First-principles data

crystal & method & d(log moment)/d(log volume) & bulk modulus B [GPa] \\
\hline
1T-vanadium disulfide & r2SCAN+rVV10 & 0.63 & 35.3 \\